According to r2SCAN meta-GGA, a Ga atom (bonded to 4 O; 3.73 Å from the defect) at an O vacancy holding one H (charge +1; as H on metal; the missing O was bonded to 2 In, 1 Ga and 1 Zn; nearest metals Ga at 1.7 Å, In at 2.4 Å, Zn at 2.6 Å, In at 2.8 Å and Zn at 3.2 Å) in amorphous form of InGaZnO4 (remark: such values missed their lab check; a learned potential made the glass) has a quadrupole coupling C_Q of ⁷¹Ga of 23.5 MHz and a field-gradient asymmetry η of 0.33.